{"formula": "SnSi3Ge4", "sg": "Pm", "case": "P substituting for Ge (site 6 of 8), 1 in 16", "xc": "LDA", "calculated gap between filled and empty levels [eV]": 0.000}